Calculated properties

[TASK] an O vacancy with added 2 H near the interface of amorphous La2O3 on amorphous SiO2, 6.0 Å into the amorphous SiO2 from interface 1 (remark: one site in one model; one charge is only metastable; the passivant doesn't stay bonded at the defect; the defect moves or rebonds away from this site; its rebonding leaves an atom further out short of a bond; an unsure charge correction; the same calculation in HSE06 missed its lab check): transition level above valence band of amorphous La2O3 (+3/+2) = -0.14 eV